First-principles data

| crystal | symmetry | system | functional | remark | result |
|---|---|---|---|---|---|
| splitting of adsorbed CHCCHC into adsorbed CCHCC and one hydrogen adatom on the silicon-terminated (210) face of HfSi (axis lengths b < c < a) | - | - | optB88-vdW//rev-vdW-DF2 | not checked against measurements | ΔE of reaction with adsorbates at infinite separation 0.57 eV |
| W | #229 | [01-1] step (for a miscut toward (111)) on the (211) surface, vicinal (533), 14.6 Å terraces, step height 1 ML, no reconstruction, W site with CN = 7 for r_cut = 3.28 Å | DFT (PBEsol) | - | z − z_bulk (z along the outward normal of the vicinal surface) -0.26 Å; mean bond-length relaxation (d − d_bulk)/d_bulk -4.4 %; centre of gravity of the occupied d states referenced to the Fermi energy -2.14 eV |
| zinc-blende GaP | #216 | Pt_{Ga}, charge -2, spin 1/2, about Cs symmetry, nucleus: P with 4 Ga at 2.36 to 2.38 Å, 6.03 Å from the atom with the most spin | hybrid DFT (HSE06) | - | N↑ − N↓ in the atom's Voronoi cell 0.014 electrons; Ns↑ − Ns↓ in the atom's PAW sphere 0.002 electrons; local p-channel spin population (PAW-sphere projection) 0.007 electrons |
| interstitial O near the SiO₂/Si(110) interface | - | 3.2 Å into the amorphous SiO2 from interface 1, bonded to 2 Si at charge 0, bonded to 1 H + 1 Si at charge -2 | hybrid DFT (HSE06) | one site in one model; its rebonding leaves an atom further out short of a bond; this method missed its lab check | A_iso(29Si) of the atom with the highest spin population, q = -1 -314.9 MHz |
| Si–Ge bond scission in aqueous SiH(OH)₂-GeH₃, a molecular model of SiGe, by H2O with the aid of H₃PO₄ | - | with 3 extra explicit water molecules and 1 M etchant, via an associative route other than the lowest route identified | ωB97M-V/SMD//B3LYP-D4 | this method missed its lab check; ωB97M-V's barriers for Ge and SiGe are far above those from measured etch rates | Gibbs energy of activation at 25 °C taken as the largest increase from the reactants or any preceding minimum 88.5 kJ/mol |
| amorphous InGaZnO_x (In/Ga/Zn molar ratio 1/4/1) | - | O atom (bonded to 2 In and 2 Ga; 3.28 Å from the defect) at an O vacancy (charge 0; the missing O was bonded to 3 Ga; nearest metals Ga at 1.5 Å, Ga at 1.7 Å, Ga at 2.5 Å, Ga at 3.3 Å and Ga at 3.5 Å) | DFT (r2SCAN) | such values missed their lab check; a learned potential made the glass | ¹⁷O C_Q 3.27 MHz; quadrupolar asymmetry parameter ηQ 0.45 |
| third transition state in the aqueous cleavage of the Si-O bond of Si(CH3)(OH)2-OSiH3 (a cluster model of a low-k organosilicate) by water | - | 2 further explicit waters, in pure water, associative path; at this point: Si-O breaks and 3 H transfers | ωB97M-V/SMD//B3LYP-D4 | - | Si(central)–O(leaving) Wiberg index 0.46; intrinsic atomic orbital (IAO) charge on the Si center 1.78 e; q_IAO(leaving O) -0.99 e |
| ordered AlSb₀.₅As₀.₅ | #115 | F_{As}, atomically ordered alloy | hybrid DFT (HSE06) | a further charge may be stable | highest stable charge state 2 e; lowest stable net charge 0.00 e |
| Cd-substituted 4H-SiC (P63mc, dopant concentration 7.6×10²⁰ cm⁻³, 1.56% of C positions) | - | charge-neutral periodic doping, hexagonal site bonded to 4 silicon atoms, cell fixed to the undoped r2SCAN lattice, dopant site symmetry 3m, no spin-orbit interaction | LAK on r2SCAN geometries | not checked against measurements | theoretical mean energy of the second-lowest minority-spin in-gap impurity band relative to the VBM 2.74 eV; theoretical lowest energy of the second-lowest minority-spin intragap impurity band above the VB edge 2.48 eV; theoretical E_max of the second-lowest minority-spin gap-state band above the VB edge 2.96 eV; filled fraction of the second-lowest in-gap impurity band (minority spin) 0.0 %; fraction on Cd of the second-lowest minority-spin impurity band in the band gap 29 %; 2nd-lowest minority-spin in-gap IB weight on Cd's neighbors 30 % |
| amorphous In-Ga-Zn oxide (In:Ga:Zn = 2:1:3) | - | O atom (bonded to 1 Ga and 3 Zn at 1.86 to 2.16 Å), defect-free, quenched sample 6 | HSE06 on r2SCAN geometries | such values missed their lab check; a learned potential made the glass; the sign means little, as η is near 1 | ¹⁷O C_Q -3.64 MHz |
| bond scission of adsorbed CH₃C(O)O that gives CH₂C(O)O* and H* on rhodium (100) | - | - | optB88-vdW//rev-vdW-DF2 | not checked against measurements | ΔE of reaction with adsorbates at infinite separation 0.07 eV |
| wurtzite CdSe | - | Pb_{Cd} | DD-RSH-CAM | - | nearest-neighbor Pb-Se distance (charge state +2) 2.64 Å; off-center displacement of Pb (charge state +2) 0.02 Å; nearest-neighbor Pb-Se distance (charge state +1) 2.75 Å; off-center displacement of Pb (charge state +1) 0.03 Å |
| hydroxyl-terminated α-Al₂O₃(0001) at a bridging OH coverage of 15.3 nm⁻² | - | C atom (in a molecule with no bond to the surface; bonded to 2 O and C) of intact adsorbed EtCOOH, surface coverage 0.73 nm⁻² | r2SCAN on r2SCAN+rVV10 geometries | - | Bader charge on C in the ground state 1.64 e |
| the reaction WO2Cl2* → WOCl2* + O* on Si-terminated tetragonal WSi2(112) precovered with 7.2 H per nm² | - | 1.24 nm² cell | RPBE//rev-vdW-DF2 | - | transition-state energy relative to the gas-phase reactant -0.04 eV; transition-state energy relative to that on the clean surface, both referenced to the gas phase 0.24 eV |
| gas-phase dissociative ionization e⁻ + AlMe2(CH2tBu) → AlMe2⁺ + CH2tBu + 2 e⁻ | - | - | CCSD(T)//ωB97X-D3(BJ) | not checked against measurements | thermochemical threshold at 0 K 9.58 eV |
| zinc-blende ZnS(110) with one H₂S per top-layer Zn, one third dissociated to SH + H | - | O atom (bonded to Mo; accepting an H bond from S; one of 2 alike) of intact adsorbed MoO2Cl2, surface coverage 0.82 nm⁻² | HSE06 ΔSCF on r2SCAN+rVV10 geometries | not checked against measurements; the surface is metastable, as it has a lower form; less sure, as electrons probably drifted into a level that the hole pulls down | O 1s BE shift (reference: O attached to Mo in MoO₂Cl₂ vapor) -2.55 eV |
| H₂ adsorbed on the Al-terminated RuAl(100) surface pre-covered by 5.6 I nm⁻² | - | slab cell with a surface area of 1.07 nm² | rev-vdW-DF2 | a stray imaginary mode, so a lower structure may lie near | net QTAIM charge on the adsorbate -0.01 e; ΔΦ_ads -0.01 eV; highest harmonic wavenumber of the adsorbate 4271 cm⁻¹ |
| near-interface Ge dangling bond with three Ge back-bonds at GeO₂/Ge(001) | - | 1.5 Å into the Ge from interface 2, total charge 0, reaction: Ge• + HCl → Ge-Cl + H | hybrid DFT (HSE06) | one path at one site in one model; the released atom ends up bonded, not free; an end point may not be fully relaxed; not checked against measurements | energy change from the isolated neutral dangling bond and gaseous HCl to the final state 1.42 eV |
| amorphous gallium-zinc oxide (2:1 Ga:Zn) | - | Ga atom (bonded to 4 O at 1.84 to 1.87 Å), pristine, quenched model 5 | DFT (r2SCAN) | such values missed their lab check; a learned potential made the glass | quadrupole interaction constant C_Q of the ⁷¹Ga nucleus 10.9 MHz; quadrupolar asymmetry parameter ηQ 0.58 |
| loss of H⁺ and H₂O from [Pb(C₂H₇O₇P₂)(H₂O)₄]⁺ to give [Pb(C₂H₆O₇P₂)(H₂O)₃] in water | - | ligand, in any protonation state: 1-hydroxyethane-1,1-diphosphonate | r2SCAN-D4/SMD//B3LYP-D4 with 12 explicit outer waters | the same calculation in ωB97M-V/SMD missed its lab check; the method's mean absolute error on like measurements is 2.6 log units | −log₁₀ Ka (T = 25 °C) 0.3 |
| bare θ-TaN(0001), ending in Ta | - | O atom (in C6MoO6; bonded to C, and to 3 Ta of the surface; one of 2 alike) of reacted Mo(CO)6 (split into C5MoO5 (on Ta) and CO (on Ta)), surface coverage 1.12 nm⁻² | r2SCAN ΔSCF on r2SCAN+rVV10 geometries | its lab check passed, but had no case like this; the surface is metastable, as it has a lower form; other products may be lower | binding energy of the O 1s photoemission line (zero at the Fermi level, calibrated using one measured line) 532.53 eV |
| GaN(0001), with three Cl for every four top Ga atoms | - | one impact of a neutral 15 eV Ar atom, incident along the normal, on a line that passes 1.42 Å from Cl 1.8 Å above the top and 0.16 Å from Ga 0.1 Å below the top, slab at 0 K | r2SCAN molecular dynamics | one trajectory, not a mean | largest kinetic energy acquired by a recoiling Cl atom of the target 4.10 eV |
| reaction IrCp(CO)2* → Ir(cyclo[CCHCHCHCH])(CO)2* + H* on Ir(111) precovered with 5.6 NH per nm² | - | slab cell with a surface area of 1.61 nm² | RPBE//rev-vdW-DF2 | the layer has a lower arrangement that the search missed; counts from the reactant's rearranged layer; the top may be too high, as its layer is in a higher form than the reactant's; the search may have missed a lower arrangement of the layer; it binds differently on the clean surface | transition-state energy relative to that on the clean surface, both referenced to the gas phase 1.92 eV |
| reaction of SiF₃–OSiH₃ (model compound for SiO₂) with H₃PO₄ and the H₃O⁺ ion that cleaves the Si–O linkage in water | - | 3 extra explicit H2O, [preassociated etchant] = 1 M, associative mechanism | PBE0-D3(BJ)/SMD//B3LYP-D4 | this method missed its lab check | relative Gibbs energy of the pre-reactive complex (25 °C, separated reactants as zero) 35.0 kJ/mol; G_rel of the 1st TS (forming Si–O bond, 25 °C, zero at separated reactants) 45.7 kJ/mol; Gibbs free energy at 25 °C of adduct intermediate Int1 referenced to the infinitely separated reactants 26.1 kJ/mol; ΔG‡(TS2, H transfer) measured from the separated reactants at 25 °C 42.6 kJ/mol; relative free energy at 25 °C of the adduct formed as the second intermediate, with the sum of the isolated reactants set to zero 41.8 kJ/mol; Gibbs energy ΔG of the post-reactive complex relative to the reactants at infinite separation (25 °C) 37.3 kJ/mol |